Simulation summary

Crystal  System  Theory  Result
bare Ru(0001) surface  tris(acetylacetonato)rhodium adsorbed on a full inhibitor layer of (dimethylamino)trimethylsilane (bound by SiMe3(NMe2) → SiC5H14N* + ½ H2; 1.9 per nm²), cell footprint 1.57 nm²  r2SCAN+rVV10  shortest distance from the molecule's C to an inhibitor's H 2.47 Å; h(Rh) of the precursor above the uppermost heavy atom of the unperturbed layer 2.8 Å; q_Bader of the adsorbed molecule -0.01 e
clean (100) surface of TiN  Mo(CO)6 adsorbed on a full inhibitor layer of methanethiol (bound by MeSH → CH3S* + ½ H2; 6.2 per nm²), cell footprint 1.78 nm²  r2SCAN+rVV10  shortest distance from the molecule's C to an inhibitor's H 2.83 Å; h(Mo) of the precursor above the uppermost heavy atom of the unperturbed layer 3.2 Å; q_Bader of the adsorbed molecule -0.02 e